Simulation summary

With LDA, we obtain for a neutral Sc monovacancy (V_Sc) (site 2 of 2) in monoclinic As1 Sb3 Sc6 Se2 (C2/m) (36-atom cell, chemical potentials of the pure elements) (remark: doubtful: it includes the strain energy of another functional's geometry) an E_f of 2.78 eV.
Calculations on BaCa2Br6 (P-31m) with PBEsol yield a G_VRH of 7.09 GPa, an E_Hill of 19.15 GPa, a c11 of 33.27 GPa, a c12 of 19.60 GPa and a c13 of 17.19 GPa.
With r2SCAN, we obtain for neutral Y on the Pt site (Y_Pt) in tetragonal La2 Pt2 Y1 (P4/mbm) (supercell size: 30 atoms) a density of states N(E) averaged over approximately E_F ± 0.4 eV of 0.958 states/eV per atom.
With TASK, we obtain for a neutral Fe monovacancy (V_Fe) in tetragonal Al3 Fe1 Ir4 (P4/mmm) (supercell size: 32 atoms) a density of states N(E) averaged over approximately E_F ± 0.4 eV of 0.152 states/eV per atom, a near-E_F spin polarization of 10.04 %, a total magnetic moment per cell of 13.31 Bohr magnetons and a largest local magnetic moment (spin contribution) of 3.609 Bohr magnetons.
Calculations on neutral Sc on the Cu site (Sc_Cu) in orthorhombic Cu2 Ni1 Sc3 (Cmmm) (24-atom cell, chemical potentials of the pure elements) with HSE06 (remark: doubtful: it includes the strain energy of another functional's geometry) yield an E_f of 1.97 eV.
With r²SCAN+rVV10, we obtain for a Cu atom occupying a Co lattice site (Cu_Co) in tetragonal Al5 Co1 Ta1 (P4/mmm) (1-in-4 replacement) a substitution energy of 1.17 eV.
With HISS, we obtain for a Sb atom occupying a Sc lattice site (Sb_Sc) (8-fold site) in hexagonal Ge3 Sc5 (P6₃/mcm) (1-in-20 replacement) a density of states N(E) averaged over approximately E_F ± 0.4 eV of 0.407 states/eV per atom.
Calculations on the (112̄0) face of trigonal Co4 Cu1 Ni1 (P3m1) (slab thickness = 7.4 Å) with SOGGA (remark: doubtful: it includes the strain energy of another functional's geometry) yield a specific surface energy of 2.90 J/m2.
Calculations on a N atom occupying an O lattice site (N_O) in triclinic Br4 O1 Tl1 W1 (P1̄) (1-in-4 replacement) with rVV10 yield a density of states N(E) averaged over approximately E_F ± 0.4 eV of 0.540 states/eV per atom.
With AM05, we obtain for tetragonal Ag1 Cu1 In8 Ni2 (P422) a density of states N(E) averaged over approximately E_F ± 0.4 eV of 0.450 states/eV per atom.
Calculations on a 2D sheet of monoclinic ordered ZrS₁.₅Se₀.₅ (C2/m) (1L) with r²SCAN+D3(BJ) yield an electron affinity χ of 5.20 eV.
Calculations on a neutral C monovacancy (v_C) in trigonal C1 N2 V1 Zr2 (P3m1) (24-atom cell, chemical potentials of the pure elements) with SevenNet-0 (machine-learned potential) yield an E_f of 0.68 eV.